* α-cristobalite SiO2(101) with 4.9 single Si-OH groups per nm², reaction O-H* + VOCl3 → O-VCl3(OH)* (addition across a double bond), 1.63 nm² surface cell: RPBE//r2SCAN+rVV10 (remark: not checked against measurements; a lower path may exist) energy barrier measured from the adsorbed state 1.12 eV, apparent activation energy (TS relative to the separated reactants) 1.56 eV, activation energy of the reverse reaction 0.65 eV, maximum uphill energy along the reaction pathway, from any state to any later one 1.56 eV